Q: What does classical Monte Carlo in a field (on HSE06's couplings and r2SCAN's moments) give for spinel magnesium thiochromite?
A: The maximum magnetocaloric entropy change per unit volume at 5 T is 30.1 mJ/(cm³ K) and the peak isothermal entropy change in a 5 T field is 9.3 J/(kg K).